r²SCAN gives LaRu2RhB2 [Cmmm, No. 65] a density of states within about 0.2 eV of the Fermi level of 0.454 states/eV per atom, a Drude plasma energy (mean over directions) of 4.372 eV and a resistivity times mean free path, ρλ (mean over directions) of 12.71 10⁻¹⁶ Ω m².

GGA-PBEsol gives VSe2 [P63mc] a density of states within about 0.2 eV of the Fermi level of 0.486 states/eV per atom, a spin polarisation near the Fermi level of 1.46 % and a largest spin moment on one atom of 1.069 μB.

SCAN gives TiCuAl [Immm, No. 71] (at the lattice parameters of TiAuAl) a density of states within about 0.2 eV of the Fermi level of 0.896 states/eV per atom.

r2SCAN+SOC gives WMoN [P4/nmm] (on the lattice of VMoN) a density of states within about 0.2 eV of the Fermi level of 0.436 states/eV per atom.

HSE06 gives Ru3Sb [P6_3/mmc, No. 194] a density of states within about 0.2 eV of the Fermi level of 1.012 states/eV per atom.

GGA-PBEsol gives ordered ScNiGe0.5Si0.5 [P-6m2, No. 187] (at the lattice parameters of Nd2Ni2GeSi) a density of states within about 0.2 eV of the Fermi level of 1.029 states/eV per atom.

AM05 gives TaHfWMo [F-43m] (on the lattice of TaNbWMo) a density of states within about 0.2 eV of the Fermi level of 1.046 states/eV per atom and a mean Fermi velocity of 5.955 10⁵ m/s.

HSE06 gives AuCu [P-6m2, No. 187] a density of states within about 0.2 eV of the Fermi level of 0.223 states/eV per atom and a mean Fermi velocity of 14.77 10⁵ m/s.

mTASK predicts that Zr2VFe3 [R-3m, No. 166] (remark: doubtful) has a density of states within about 0.2 eV of the Fermi level of 0.678 states/eV per atom, a spin polarisation near the Fermi level of 11.27 % and a largest spin moment on one atom of 2.767 μB.

HSE06 gives Ba2LaZrO6 [C2/m, No. 12] (under 4 GPa) a density of states within about 0.2 eV of the Fermi level of 0.783 states/eV per atom.

HSE06+D3(BJ) predicts that ordered Hf3Te0.5Se1.5 [Amm2, No. 38] (+1% isotropic strain within the (001) plane) has a density of states within about 0.2 eV of the Fermi level of 0.281 states/eV per atom, an energy relative to the unstrained cell of 3.706 meV/atom and a mean in-plane stress, positive in tension of 2.800 GPa.

HSE06 predicts that BaPtAl6 [P4/mmm, No. 123] has a density of states within about 0.2 eV of the Fermi level of 0.279 states/eV per atom.

HSE06 predicts that LuPtP [P-6m2, No. 187] (at the lattice parameters of YPtP) has a density of states within about 0.2 eV of the Fermi level of 0.288 states/eV per atom and a mean Fermi velocity of 7.291 10⁵ m/s.

LDA predicts that V6PtMg [Pm-3, No. 200] has a density of states within about 0.2 eV of the Fermi level of 1.271 states/eV per atom.

AM05 predicts that Pt3Pd [Cmmm, No. 65] (at the lattice parameters of Pt3Cu) has a density of states within about 0.2 eV of the Fermi level of 1.707 states/eV per atom and a mean Fermi velocity of 3.498 10⁵ m/s.

TPSS predicts that HfCr2SiC4 [P3m1, No. 156] (remark: doubtful: the average over energy may be far from the value at the Fermi level itself, and can even change the other way) has a density of states within about 0.2 eV of the Fermi level of 0.467 states/eV per atom.

HSE06 gives SiC [Amm2, No. 38] a density of states within about 0.2 eV of the Fermi level of 0.134 states/eV per atom.

r2SCAN+SOC predicts that Ca2Au [Cmce] (-0.5% uniaxial strain along [100]) has a density of states within about 0.2 eV of the Fermi level of 0.770 states/eV per atom.

HSE06 predicts that TiRh3 [Pm-3m, No. 221] (uniaxial strain ∥ [111]: +3%, transverse dimensions constant) has a density of states within about 0.2 eV of the Fermi level of 0.617 states/eV per atom, a mean Fermi velocity of 5.446 10⁵ m/s, an energy relative to the unstrained cell of 18.24 meV/atom and a uniaxial stress, positive in tension of 13.62 GPa.

HSEsol gives VW [Amm2, No. 38] (at the lattice parameters of TiW) (remark: doubtful) a density of states within about 0.2 eV of the Fermi level of 0.996 states/eV per atom.

optB88-vdW predicts that TiSeTe [C2/m, No. 12] has a density of states within about 0.2 eV of the Fermi level of 0.356 states/eV per atom.

MS1 gives YRuRh2C [P4/mmm, No. 123] a density of states within about 0.2 eV of the Fermi level of 0.600 states/eV per atom.

LAK gives Cs2TaBiO6 [Fm-3m, No. 225] a density of states within about 0.2 eV of the Fermi level of 0.312 states/eV per atom.

r²SCAN predicts that Zr2GaC [R3m, No. 160] has a density of states within about 0.2 eV of the Fermi level of 0.311 states/eV per atom, a mean Fermi velocity of 5.306 10⁵ m/s, a Drude plasma energy (mean over directions) of 3.932 eV, a Drude plasma energy (in the basal plane) of 4.642 eV, a Drude plasma energy (along c) of 1.814 eV and a resistivity times mean free path, ρλ (mean over directions) of 19.44 10⁻¹⁶ Ω m².

r²SCAN gives MnPb2 [I4/mcm, No. 140] (strained +3% in shear between [110] and [001]) a density of states within about 0.2 eV of the Fermi level of 0.520 states/eV per atom, a largest spin moment on one atom of 4.197 μB, an energy relative to the unstrained cell of 1.268 meV/atom and a shear stress of 0.572 GPa.

rMS-RPBEl predicts that Heusler Co2MnGa [Fm-3m, No. 225] has a density of states within about 0.2 eV of the Fermi level of 0.577 states/eV per atom, a mean Fermi velocity of 2.265 10⁵ m/s, a spin polarisation near the Fermi level of 59.05 % and a largest spin moment on one atom of 2.821 μB. In the lab, Co2MnGa (Fm-3m) shows an ordered moment of 3 μB (L21, for Mn).

r2SCAN-L predicts that SrTiPt2Ga [I-4m2] (-1.5% biaxial strain in the (001) plane, other dimensions held) has a density of states within about 0.2 eV of the Fermi level of 0.983 states/eV per atom, an energy relative to the unstrained cell of 7.251 meV/atom and a mean in-plane stress, positive in tension of -3.400 GPa.

HSE06 predicts that Sr4Ag [Pm-3m, No. 221] (remark: doubtful) has a density of states within about 0.2 eV of the Fermi level of 1.038 states/eV per atom.

r²SCAN predicts that anti-ThCr2Si2-type Er2BiO2 has a density of states within about 0.2 eV of the Fermi level of 2.020 states/eV per atom, a spin polarisation near the Fermi level of -94.58 % and a largest spin moment on one atom of 2.782 μB.

BEEF-vdW gives TaSi2CGe2 [Imm2, No. 44] a density of states within about 0.2 eV of the Fermi level of 0.328 states/eV per atom.

r2SCAN+SOC predicts that IrRu3 [Pmmm, No. 47] has a density of states within about 0.2 eV of the Fermi level of 0.927 states/eV per atom and a mean Fermi velocity of 5.652 10⁵ m/s.

r²SCAN predicts that CoCu2Sn2 [P3m1, No. 156] (under 16 GPa) has a density of states within about 0.2 eV of the Fermi level of 0.355 states/eV per atom.